When a nearest-neighbor N_i–Ga_Al pair in w-aluminium nitride (energetically preferred configuration in each charge state) is calculated with HSE06 (remark: not checked against measurements), the relaxation volume (charge state +1, electron reservoir at the VBM) is 13.5 Å³, the relaxation volume ΔV_rel of the +1 charge state, Fermi energy at the conduction band edge is 20.5 Å³, the sensitivity of the defect formation energy to biaxial tensile strain in the (001) plane, charge state +1, electron chemical potential at the VBM is -160 meV/%, the strain derivative of the defect formation energy for uniaxial stress along [100] (tensile strain positive), charge state +1, EF at the VBM, minimum over defect orientations is -77 meV/% and the max ∂E_form/∂ε for [100] uniaxial stress, tension positive, maximum taken over orientations, charge state q = +1, εF = VBM is -16 meV/%.
When a nearest-neighbor Ge_Ga–Fe_Ga pair in beta-gallium sesquioxide (energetically preferred configuration in each charge state) is calculated with r²SCAN (remark: the pair may not be bound; not checked against measurements), the relaxation volume (charge state +2, electron reservoir at the VBM) is -1.6 Å³ and the relaxation volume ΔV_rel of the +2 charge state, Fermi energy at the conduction band edge is 12.8 Å³.